Calculated properties

According to DFT-PBEsol, ZrPt₂CoSi₄ [Pm] has a DOS near E_F (about ±0.2 eV) of 0.355 states/eV per atom. At the DFT (r2SCAN) level, EuZrO₂Cl₂ [P4mm] (remark: doubtful) shows a DOS near E_F (about ±0.2 eV) of 0.460 states/eV per atom and an electron spin polarization in an energy window around E_F of 81.56 %. At the DFT-PBE level, HgIn [R3̄m] (-1.5% biaxial strain in the (0001) plane) shows a DOS near E_F (about ±0.2 eV) of 0.442 states/eV per atom, a mean carrier speed at the Fermi energy of 12.08 10⁵ m/s and a ⟨σ_∥⟩ (tension positive) of -0.475 GPa. According to DFT-PBE, FeAs (iron arsenide) [F4̄3m] has a DOS near E_F (about ±0.2 eV) of 0.901 states/eV per atom and a mean carrier speed at the Fermi energy of 3.164 10⁵ m/s.